Computed values

Ga8RhSc2 in #65, hafnium-for-scandium substitution (HfSc), site fraction 1/6 | DFT (PBEsol) | substitution energy: 0.55 eV
tetragonal SrHfO3 in I4/mcm, In substituting for Sr, 1 in 8 | DFT-LDA (remark: doubtful: it includes the strain energy of another functional's geometry) | substitution energy: 5.62 eV
AlIr2Y3Mg3 in #157, palladium-for-iridium substitution (PdIr), site fraction 1/6 | r²SCAN+rVV10 (remark: doubtful: it includes the strain energy of another functional's geometry) | substitution energy: -0.20 eV
HgSnCs2Br6 in #225, indium-for-tin substitution (InSn), site fraction 1/4 | r²SCAN+D3(BJ) (remark: doubtful: the k-mesh, or the interpolation on it, may be too coarse) | substitution energy: -0.73 eV
hexagonal pentatitanium trisilicide, antimony-for-titanium substitution (SbTi) (15-fold site), site fraction 1/20 | r2SCAN meta-GGA | substitution energy: 2.82 eV
Sc2GeSe4 in #141, lead-for-germanium substitution (PbGe), site fraction 1/4 | DFT-LDA (remark: doubtful: it includes the strain energy of another functional's geometry) | substitution energy: -0.31 eV
CaPtSi in P213, Sn substituting for Si, 1 in 16 | r²SCAN+SOC | substitution energy: 0.92 eV
thortveitite-type In2Ge2O7 in C2/m, Ag substituting for In, 1 in 6 | HSE06 hybrid DFT (remark: doubtful: it includes the strain energy of another functional's geometry) | substitution energy: 6.23 eV
NiZnLaGe2 in #119, magnesium-for-zinc substitution (MgZn), site fraction 1/5 | HSE06 hybrid DFT | substitution energy: 0.12 eV
Chevrel-phase SnMo6Se8, antimony-for-tin substitution (SbSn), site fraction 1/4 | r²SCAN+SOC (remark: doubtful: it includes the strain energy of another functional's geometry) | substitution energy: 0.87 eV
ZnMgSSe in #8, copper-for-zinc substitution (CuZn) (next to 1 S and 3 Se), site fraction 1/8 | HSE06 hybrid DFT (remark: doubtful: it includes the strain energy of another functional's geometry) | substitution energy: 2.15 eV
Cu2ZnGeTe4 in I-42m, Sn substituting for Cu, 1 in 8 | optB86b-vdW (remark: doubtful: it includes the strain energy of another functional's geometry) | substitution energy: 1.06 eV